DFT results

a Ga dangling bond (backed by three N) with added F near the interface of SiO2 on the polar faces of GaN, 0.6 Å into the GaN from interface 1, the Ga face, (0001), of GaN against SiO2 | HSE06 (remark: one site in one model; shallow levels aren't counted; a lower structure may be missing) | defect charge q stable over the whole GaN bandgap 0.00 e